Computed values

amorphous SiO2 with 4.1 × 10¹⁴ F atoms/cm², etch step (*O)2SiF2 + CH3F(g) → (*O)SiF3 + *OCH3 (CH3F breaking the Si-O back bond), at the Si that starts bonded to F at 1.56, F at 1.58, O at 1.60 and O at 1.61 Å, whose 1.61 Å bond breaks, 1.45 nm² cell by r2SCAN+rVV10 (remark: not checked against measurements; one patch of a glass that a learned potential made; one site of one small amorphous model; the surface is metastable, as it has a lower form) → E_ads = E(surface + reactant) − E(surface) − E(reactant) -0.35 eV, energy of the product state with respect to the non-interacting reactants -0.32 eV
otherwise hydrogen-terminated Si(001) 2x1 surface with rebonded SB-type steps, reaction Ge2H6(g) → GeH3* + GeH3* (dissociative adsorption; GeH3 goes to the Ge atom and GeH3 to the Si atom) at two neighbouring rebonded atoms at a step's foot (bare Si and bare Ge), 4.73 nm² cell by rev-vdW-DF2//r2SCAN+rVV10 (remark: not checked against measurements) → adsorption energy before reaction, E(adsorbed) − E(separated) -0.80 eV, energy change from the separated reactants to the product, at the best site located -2.48 eV
H-Ge(100) surface (2×1, 1 H on each dimer atom), etch step (*Ge)2(*GeH)GeF + HCl(g) → (*Ge)2GeClF + *GeH2 (HCl breaking the Ge-Ge dimer bond), 1.28 nm² cell by HSE06-D3(BJ)//r2SCAN+rVV10 (remark: not checked against measurements) → E_ads = E(surface + reactant) − E(surface) − E(reactant) -0.36 eV, energy of the product state with respect to the non-interacting reactants -0.76 eV
H/Si(110) surface, H-covered everywhere but the reaction site, reaction Si2H6(g) → SiH3* + SiH3* (dissociative adsorption) at two bonded surface atoms (bare Si and bare Si), 1.25 nm² cell by HSE06-D3(BJ)//r2SCAN+rVV10 with a ωB97M-V cluster correction (remark: not checked against measurements) → adsorption energy before reaction, E(adsorbed) − E(separated) -0.54 eV, overall reaction energy, from the separated reactants to the product -2.66 eV
stepped H-terminated 4H-SiC(000-1) surface with bilayer-high steps, reaction SiHCl(g) + H* → SiH2Cl* (insertion in a surface bond) at a surface Si atom at a step's edge, 2.62 nm² cell by r2SCAN+rVV10 (remark: not checked against measurements) → adsorption energy before reaction, E(adsorbed) − E(separated) -0.93 eV, overall reaction energy, from the separated reactants to the product -2.18 eV
clean mixed-dimer InP(001)-(2×4) surface, reaction Ga(C2H5)3(g) → Ga(C2H5)2* + C2H5* (dissociative adsorption; Ga(C2H5)2 goes to the P atom and C2H5 to the In atom) at the two atoms of one dimer (bare In and bare P), 2.77 nm² cell by RPBE//r2SCAN+rVV10 (remark: not checked against measurements) → adsorption energy before reaction, E(adsorbed) − E(separated) 0.01 eV, overall reaction energy, from the separated reactants to the product -0.44 eV
hydroxylated wurtzite ZnO(0001) surface with a bridging OH density of 5.6 nm⁻², reaction O-H* + GaMe3 → O-GaMe2* + CH4 (first ligand exchange), 1.08 nm² cell by rev-vdW-DF2//r2SCAN+rVV10 (remark: not checked against measurements; a more strongly bound state lies off this path; the polar slab has an unscreened field) → adsorption energy before reaction, E(adsorbed) − E(separated) -1.15 eV
β-Si3N4(0001) with 6.0 × 10¹⁴ NH2/cm² and 6.0 × 10¹⁴ NH/cm², etch step (*N)2(*NH)Si(OCH3) + HF(g) → (*N)2(*NH)SiF + CH3OH(g) (HF replacing OCH3), 1.50 nm² cell by rev-vdW-DF2//r2SCAN+rVV10 (remark: not checked against measurements) → E_ads = E(surface + reactant) − E(surface) − E(reactant) -0.67 eV, energy of the separated products relative to the separated reactants -0.45 eV, reaction energy before product desorption (relative to isolated reactants) -0.85 eV, desorption energy of the gas-phase product 0.40 eV
LiF(100), ligand transfer F* + AlCl(CH3)2 → CH3* + AlFCl(CH3), which hands CH3 to a top Li atom (originally bonded to 5 F), 1.18 nm² cell by RPBE//r2SCAN+rVV10 (remark: not checked against measurements) → E_ads of the reactant prior to reaction (more negative = stronger binding) -0.46 eV, net reaction energy including product desorption, relative to the separated reactants 1.71 eV, ΔE from separated reactants to adsorbed products, prior to desorption 1.04 eV, desorption energy (E_des) of the gas-phase product 0.67 eV
hydroxyl-terminated α-Al2O3(0001), 15.3 bridging OH per nm², reaction O-H* + Zr(NEtMe)4 → O-Zr(NEtMe)3* + HNEtMe (first ligand exchange), 1.37 nm² cell by r2SCAN+rVV10 (remark: not checked against measurements) → adsorption energy before reaction, E(adsorbed) − E(separated) -1.37 eV, energy of reaction from isolated reactants to isolated products, at the best site identified -2.20 eV, energy of the adsorbed products relative to the separated reactants, before desorption -0.91 eV
amorphous form of AlF3, ligand transfer F* + AlCl(CH3)2 → CH3* + AlFCl(CH3), which hands CH3 to a top Al atom (originally bonded to 5 F), 1.39 nm² cell by rev-vdW-DF2//r2SCAN+rVV10 (remark: not checked against measurements; one site of one small amorphous model) → E_ads of the reactant prior to reaction (more negative = stronger binding) -1.84 eV, net reaction energy including product desorption, relative to the separated reactants -0.12 eV, ΔE from separated reactants to adsorbed products, prior to desorption -1.64 eV, desorption energy (E_des) of the gas-phase product 1.52 eV